First-principles data

Q: What does r2SCAN+rVV10 give for the CuScS2(11-20) [P3m1]/lead sulfide (110) [Fm-3m] interface?
A: The work of separation is 0.710 J/m², the shortest distance across is 2.37 Å and the interface dipole is 0.795 eV.

Q: What does r2SCAN+rVV10 give for the ditantalum silicide (101) [I4/mcm]/titanium digermanide (111) [Fddd] interface?
A: The work of separation is 3.71 J/m², the shortest distance across is 2.43 Å and the contact potential is -0.379 eV.

Task: estimate the r2SCAN+rVV10 result for the copper(110) [Fm-3m]/KYS2(10-14) [R-3m] interface, lattice match 2 (remark: this method failed a lab check: work of separation).
Answer: work of separation 0.916 J/m²

Q: What does r2SCAN+rVV10 give for F-43m ZnS(111)B on R-3m SrUO4(01-12), fit 3?
A: The work of separation is 0.978 J/m², the shortest distance across is 1.85 Å and the interface dipole is 0.349 eV.

Q: What does r2SCAN+rVV10 give for the Nb4AlC3(0001) [P63/mmc]/Bi2Se3O10(110) [C2/c] interface, lattice match 2 (remark: this method failed a lab check: work of separation)?
A: The work of separation is 4.61 J/m².

Task: estimate the r2SCAN+rVV10 result for the CdZnTe2(100) [P-4m2] [zincblende (110)]/silver iodide (110) [F-43m] interface.
Answer: work of separation 0.575 J/m², shortest distance across 2.73 Å and interface dipole -0.257 eV

Q: What does r2SCAN+rVV10 give for the tantalum(100) [Im-3m]/tellurium dioxide (101) [P41212] interface (remark: this method failed a lab check: work of separation)?
A: The work of separation is 4.09 J/m².

Q: What does r2SCAN+rVV10 give for the zirconium silicate (100) [I41/amd]/aluminum antimonide (110) [F-43m] interface?
A: The work of separation is 1.24 J/m², the shortest distance across is 1.82 Å and the interface dipole is -0.652 eV.